crystal & space group & case & functional & remark & electron affinity [eV] \\
\hline
KNaCu$_2$Te$_2$(11$\bar{2}$0) surface & P$\bar{3}$m1, trigonal & film 11.0 angstroms in thickness & SCAN+rVV10 & - & 2.75 \\
PdN$_2$O$_6$ & P2$_1$/c, monoclinic & 2D sheet, 2L & optB88-vdW & - & 5.61 \\
InClBr2 & C2 & sheet, 3 layers & HSE06+D3 & - & 4.07 \\
magnesium orthosilicate (Mg$_2$SiO$_4$) & Fddd, orthorhombic & (010) slab, film 7.0 angstroms in thickness & optB88-vdW & - & 3.95 \\
Pb2CdSTe2 & P-3m1 & (11-20) surface, 6.5 Å film & LDA & - & 4.35 \\
BeZnSn2As4 & I-42m & (100) surface, 11.5 Å film & HSE06 & - & 4.24 \\
Cd5S2Se3 & C2 & (100) surface, 14.2 Å film & r2SCAN+rVV10 & - & 4.91 \\
MgCdSSe(010) surface & Cm, monoclinic & film 6.3 angstroms in thickness & HISS & - & 3.24 \\
InGaSe$_3$(010) surface & Cc, monoclinic & film 17.9 angstroms in thickness & HSE06 & - & 4.45 \\
SrGe$_2$I$_6$ & - & 2D sheet & HSE06 & - & 3.42 \\
Sc$_4$BBr$_3$Cl$_2$(010) surface & C2/m, monoclinic & film 3.6 angstroms in thickness & r2SCAN+SOC & - & 2.72 \\
Ge2AlTaO6 & R3 & sheet, 2 layers & r2SCAN+rVV10 & doubtful & 3.06 \\
KHBr$_2$(11$\bar{2}$0) surface & P6$_3$/mmc, hexagonal & film 10.2 angstroms in thickness & HSEsol & - & 1.74 \\
InGa$_3$N$_3$As(010) surface & Cm, monoclinic & film 8.7 angstroms in thickness & r2SCAN+D4 & - & 4.50 \\
AgAsO$_3$(110) surface & C2/m, monoclinic & film 4.1 angstroms in thickness & PBEsol & - & 4.70 \\
gallium(II) sulfide (GaS) & C2/m, monoclinic & 2D sheet, 2L & rVV10 & - & 4.22 \\
Ga4N3P & - & (11-20) film, about 8 Å thick (on the ordered crystal's own axes), with Sb for the outermost P & HSE06 & - & 3.83 \\
BaZnO2 & Pna21 & (100) surface, 12.6 Å film & GAM & - & 1.10 \\
NaCd2InS4 & I-42m & (100) surface, 6.0 Å film & r2SCAN & - & 3.86 \\
Mo$_4$TeSe$_2$S$_5$ & - & 2D sheet & LDA & doubtful & 4.11 \\
AlBN$_2$(100) surface & P$\bar{4}$m2, tetragonal & film 4.2 angstroms in thickness & LAK & - & 3.72 \\
B$_4$P$_2$AsSb(010) surface & Cm, monoclinic & film 6.7 angstroms in thickness & HSE03 & - & 4.68 \\
SrAuAs(11$\bar{2}$0) surface & P6$_3$/mmc, hexagonal & film 6.7 angstroms in thickness & HSE06 & - & 3.88 \\
In3P2As & C2 & (100) surface, 12.6 Å film & HSE06 & - & 3.89 \\